Relaxed structures from a DFT study of a free-standing (101) film of 6 cation layers cut from rutile (P42/mnm) GeO2; 2×1 cell, with 2 × (O replaced by 2 F) on each face per 46 Å² cell

They can include metastable forms, forms that only their symmetry keeps from distorting, and reference structures, such as a clean host or a free molecule. Many lattices were held, and may come from another functional. Learned potentials proposed many of the starting structures, and made any amorphous part.

A film (8 F, 24 Ge and 44 O atoms), relaxed in r2SCAN+rVV10:
76
Lattice="8.8083 0 0 0 5.2593 0 0 0 29.3" pbc="T T F"
F 5.86 0.038 7.02
F 0.748 2.668 7.021
O 3.527 1.095 7.864
O 3.079 3.725 7.865
F 7.939 1.1 8.01
F 7.478 3.73 8.01
Ge 0.137 2.571 8.617
Ge 6.472 5.2 8.615
Ge 4.128 2.534 8.695
Ge 2.479 5.164 8.696
O 5.703 1.506 9.315
O 0.906 4.136 9.317
O 1.387 1.415 9.36
O 5.221 4.044 9.357
O 7.417 0.023 10.259
O 8 2.653 10.26
O 3.094 0.028 10.406
O 3.514 2.658 10.405
Ge 6.61 1.55 10.988
Ge 8.806 4.18 10.991
Ge 2.164 1.527 11.078
Ge 4.445 4.156 11.076
O 0.831 0.411 11.765
O 5.279 0.419 11.778
O 1.329 3.049 11.783
O 5.779 3.041 11.76
O 3.031 1.589 12.741
O 7.468 1.609 12.685
O 3.577 4.219 12.741
O 7.949 4.238 12.686
Ge 8.791 0.477 13.443
Ge 6.626 3.103 13.441
Ge 4.41 0.481 13.452
Ge 2.2 3.114 13.454
O 0.852 1.981 14.182
O 5.255 1.991 14.17
O 1.34 4.617 14.181
O 5.771 4.614 14.171
O 3.556 0.54 15.13
O 7.959 0.549 15.118
O 3.04 3.176 15.129
O 7.47 3.173 15.119
Ge 4.4 2.049 15.848
Ge 6.611 4.676 15.845
Ge 0.02 2.054 15.857
Ge 2.185 4.687 15.859
O 1.342 0.921 16.615
O 5.779 0.941 16.558
O 0.861 3.552 16.614
O 5.234 3.57 16.559
O 3.531 2.111 17.521
O 7.979 2.119 17.535
O 3.032 4.749 17.539
O 7.481 4.74 17.517
Ge 6.647 1.003 18.221
Ge 4.365 3.633 18.224
Ge 2.2 0.981 18.312
Ge 0.005 3.61 18.309
O 5.716 2.501 18.894
O 5.297 5.13 18.895
O 1.394 2.508 19.041
O 0.81 5.138 19.04
O 7.424 1.116 19.939
O 3.589 3.746 19.942
O 3.108 1.025 19.985
O 7.905 3.655 19.983
Ge 6.332 2.624 20.604
Ge 4.683 5.254 20.605
Ge 2.339 2.589 20.685
Ge 8.674 5.219 20.683
F 0.874 1.431 21.29
F 1.33 4.06 21.29
O 5.283 1.433 21.435
O 5.732 4.062 21.435
F 2.952 2.501 22.28
F 8.06 5.13 22.279

A film (8 F, 24 Ge and 44 O atoms), relaxed in r2SCAN+rVV10:
76
Lattice="8.8083 0 0 0 5.2593 0 0 0 29.2" pbc="T T F"
F 5.915 0.117 6.993
F 1.401 5.193 6.984
O 3.567 1.19 7.776
O 7.632 3.66 7.795
F 8.095 1.163 7.87
F 3.209 3.741 7.897
Ge 2.295 0.063 8.448
Ge 6.69 5.018 8.485
Ge 4.372 2.394 8.722
Ge 8.762 2.646 8.686
O 5.83 1.402 9.262
O 1.346 1.519 9.261
O 5.288 3.972 9.253
O 0.966 4.095 9.329
O 7.503 0.004 10.201
O 3.091 0.062 10.203
O 3.545 2.657 10.31
O 7.987 2.65 10.325
Ge 2.191 1.525 10.978
Ge 6.63 1.501 10.956
Ge 0.057 4.186 10.979
Ge 4.425 4.175 10.957
O 0.872 0.424 11.716
O 5.282 0.4 11.69
O 1.365 3.037 11.733
O 5.766 3.025 11.693
O 3.567 4.237 12.635
O 7.977 4.238 12.642
O 3.065 1.589 12.654
O 7.465 1.585 12.651
Ge 0.004 0.477 13.398
Ge 4.414 0.474 13.379
Ge 2.226 3.104 13.388
Ge 6.62 3.103 13.363
O 0.872 1.978 14.126
O 5.262 1.982 14.103
O 1.358 4.61 14.119
O 5.774 4.613 14.099
O 7.475 3.169 15.049
O 3.562 0.538 15.06
O 7.976 0.544 15.065
O 3.063 3.178 15.057
Ge 4.413 2.043 15.781
Ge 0.029 2.057 15.795
Ge 2.197 4.686 15.794
Ge 6.622 4.671 15.778
O 5.789 0.936 16.493
O 5.246 3.566 16.492
O 1.353 0.921 16.552
O 0.873 3.551 16.551
O 3.542 2.11 17.453
O 7.989 2.119 17.472
O 3.044 4.747 17.473
O 7.491 4.737 17.454
Ge 2.21 0.98 18.246
Ge 6.656 1 18.156
Ge 0.014 3.61 18.246
Ge 4.376 3.631 18.157
O 5.726 2.499 18.829
O 5.307 5.129 18.83
O 1.404 2.507 18.976
O 0.82 5.137 18.977
O 3.118 1.025 19.92
O 7.434 1.115 19.875
O 3.599 3.745 19.876
O 7.915 3.654 19.921
Ge 6.342 2.622 20.539
Ge 4.691 5.252 20.54
Ge 2.348 2.589 20.621
Ge 8.684 5.219 20.62
F 0.884 1.431 21.226
F 1.341 4.061 21.227
O 5.293 1.431 21.37
O 5.742 4.061 21.37
F 2.963 2.5 22.216
F 8.072 5.13 22.216

A film (8 F, 24 Ge and 44 O atoms), relaxed in r2SCAN+rVV10:
76
Lattice="8.8083 0 0 0 5.2593 0 0 0 29.2" pbc="T T F"
F 5.896 0.117 7.009
F 1.384 5.191 6.997
O 3.548 1.192 7.789
O 7.613 3.661 7.81
F 8.077 1.163 7.885
F 3.193 3.742 7.912
Ge 2.278 0.063 8.461
Ge 6.671 5.018 8.5
Ge 4.355 2.394 8.737
Ge 8.744 2.646 8.7
O 5.812 1.402 9.278
O 1.328 1.518 9.274
O 5.271 3.971 9.269
O 0.949 4.095 9.343
O 7.486 0.004 10.217
O 3.074 0.061 10.216
O 3.527 2.656 10.324
O 7.969 2.651 10.34
Ge 2.174 1.524 10.991
Ge 6.613 1.501 10.972
Ge 0.041 4.187 10.992
Ge 4.408 4.174 10.973
O 0.855 0.424 11.729
O 5.266 0.399 11.706
O 1.347 3.034 11.746
O 5.749 3.024 11.712
O 3.55 4.234 12.649
O 3.049 1.587 12.669
O 7.449 1.585 12.667
O 7.96 4.24 12.657
Ge 4.399 0.471 13.395
Ge 8.797 0.479 13.414
Ge 2.207 3.097 13.4
Ge 6.609 3.106 13.38
O 0.849 1.977 14.146
O 5.258 1.976 14.126
O 1.347 4.61 14.122
O 5.753 4.609 14.119
O 3.552 0.539 15.072
O 7.951 0.541 15.086
O 3.056 3.175 15.064
O 7.455 3.172 15.066
Ge 4.413 2.047 15.797
Ge 8.806 2.05 15.823
Ge 2.192 4.678 15.79
Ge 6.599 4.672 15.801
O 1.353 0.912 16.547
O 5.751 0.91 16.548
O 0.842 3.567 16.535
O 5.252 3.558 16.53
O 3.55 2.112 17.453
O 7.947 2.126 17.489
O 3.058 4.725 17.472
O 7.466 4.748 17.493
Ge 2.242 0.962 18.21
Ge 6.608 0.971 18.225
Ge 0.006 3.649 18.229
Ge 4.374 3.62 18.208
O 1.361 2.496 18.862
O 5.728 2.488 18.876
O 0.878 5.143 18.986
O 5.275 5.083 18.983
O 3.149 1.051 19.858
O 7.471 1.172 19.931
O 3.528 3.626 19.925
O 8.012 3.743 19.922
Ge 2.135 2.498 20.501
Ge 6.557 2.748 20.463
Ge 0.062 0.124 20.702
Ge 4.479 5.077 20.739
F 5.392 1.399 21.288
F 1.468 3.981 21.317
O 1.003 1.483 21.391
O 5.75 3.949 21.411
F 8.094 5.022 22.192
F 3.584 5.204 22.203

A film (8 F, 24 Ge and 44 O atoms), relaxed in r2SCAN+rVV10:
76
Lattice="8.8083 0 0 0 5.2593 0 0 0 29.2" pbc="T T F"
F 5.991 0.314 7.009
F 5.02 2.944 7.009
F 8.404 1.309 7.633
F 2.607 3.938 7.632
O 3.363 1.134 7.801
O 7.651 3.765 7.803
Ge 4.444 2.347 8.505
Ge 6.569 4.978 8.506
Ge 2.268 0.055 8.666
Ge 8.745 2.685 8.667
O 5.827 1.416 9.256
O 1.287 1.516 9.349
O 5.187 4.045 9.256
O 0.918 4.146 9.351
O 7.494 0.044 10.181
O 3.519 2.672 10.181
O 3.064 0.059 10.305
O 7.949 2.69 10.307
Ge 6.605 1.506 10.953
Ge 2.196 1.59 10.999
Ge 4.409 4.134 10.953
Ge 0.009 4.223 11
O 5.274 0.388 11.694
O 0.855 0.452 11.739
O 5.74 3.017 11.696
O 1.348 3.078 11.739
O 3.07 1.627 12.65
O 7.453 1.607 12.65
O 3.561 4.233 12.646
O 7.944 4.261 12.651
Ge 4.411 0.477 13.371
Ge 8.801 0.503 13.404
Ge 2.209 3.124 13.399
Ge 6.606 3.111 13.373
O 0.857 1.997 14.137
O 5.264 1.983 14.115
O 1.347 4.628 14.12
O 5.756 4.617 14.112
O 3.554 0.555 15.051
O 7.955 0.559 15.074
O 3.06 3.19 15.06
O 7.462 3.185 15.056
Ge 0.002 2.065 15.814
Ge 4.417 2.056 15.785
Ge 2.197 4.694 15.783
Ge 6.604 4.683 15.791
O 1.358 0.928 16.537
O 5.755 0.921 16.537
O 0.847 3.582 16.528
O 5.259 3.568 16.519
O 3.556 2.125 17.443
O 7.952 2.139 17.48
O 3.066 4.742 17.461
O 7.472 4.762 17.482
Ge 2.248 0.977 18.2
Ge 6.614 0.984 18.214
Ge 4.382 3.634 18.196
Ge 0.012 3.662 18.22
O 1.367 2.511 18.853
O 5.734 2.501 18.865
O 5.283 5.097 18.972
O 0.885 5.157 18.975
O 3.156 1.065 19.848
O 7.478 1.188 19.92
O 3.536 3.641 19.913
O 8.019 3.758 19.911
Ge 2.144 2.514 20.491
Ge 6.563 2.763 20.452
Ge 0.071 0.142 20.691
Ge 4.487 5.094 20.727
F 5.4 1.414 21.277
F 1.477 3.997 21.305
O 1.012 1.499 21.382
O 5.757 3.964 21.4
F 8.103 5.038 22.18
F 3.592 5.219 22.191

A film (8 F, 24 Ge and 44 O atoms), relaxed in r2SCAN+rVV10:
76
Lattice="8.8083 0 0 0 5.2593 0 0 0 29.2" pbc="T T F"
F 5.892 0.127 7.009
F 1.381 5.205 6.998
O 3.546 1.206 7.789
O 7.611 3.672 7.809
F 8.074 1.175 7.883
F 3.192 3.756 7.912
Ge 2.277 0.077 8.461
Ge 6.67 5.03 8.499
Ge 4.354 2.406 8.737
Ge 8.742 2.657 8.699
O 5.81 1.413 9.278
O 1.326 1.53 9.274
O 5.27 3.983 9.27
O 0.947 4.105 9.343
O 7.485 0.015 10.215
O 3.073 0.074 10.216
O 3.525 2.669 10.324
O 7.967 2.662 10.338
Ge 2.172 1.536 10.991
Ge 6.613 1.51 10.971
Ge 0.04 4.195 10.991
Ge 4.406 4.185 10.974
O 0.856 0.432 11.727
O 5.266 0.409 11.706
O 1.346 3.044 11.748
O 5.745 3.032 11.713
O 3.548 4.247 12.648
O 3.05 1.599 12.668
O 7.45 1.593 12.665
O 7.958 4.248 12.654
Ge 4.398 0.483 13.394
Ge 8.798 0.483 13.409
Ge 2.209 3.109 13.403
Ge 6.606 3.111 13.38
O 0.854 1.981 14.143
O 5.258 1.981 14.132
O 1.346 4.618 14.125
O 5.749 4.617 14.116
O 3.548 0.549 15.072
O 7.949 0.549 15.077
O 3.059 3.186 15.068
O 7.458 3.183 15.059
Ge 4.409 2.046 15.809
Ge 0 2.051 15.812
Ge 2.194 4.692 15.796
Ge 6.597 4.685 15.792
O 0.852 3.565 16.528
O 5.257 3.562 16.526
O 1.343 0.914 16.561
O 5.748 0.91 16.558
O 3.536 2.132 17.465
O 7.938 2.134 17.466
O 3.066 4.753 17.477
O 7.469 4.751 17.476
Ge 2.231 0.972 18.242
Ge 6.634 0.97 18.24
Ge 4.398 3.645 18.192
Ge 8.802 3.647 18.193
O 1.309 2.479 18.876
O 5.714 2.478 18.876
O 0.878 5.109 18.995
O 5.282 5.108 18.993
O 3.091 1.133 19.925
O 7.495 1.132 19.924
O 3.55 3.702 19.875
O 7.954 3.701 19.876
Ge 2.151 2.649 20.464
Ge 6.556 2.648 20.463
Ge 0.138 5.04 20.764
Ge 4.543 5.038 20.763
F 1.002 1.343 21.333
F 5.407 1.341 21.332
O 1.363 3.865 21.419
O 5.768 3.863 21.418
F 3.611 5.155 22.202
F 8.014 5.156 22.202
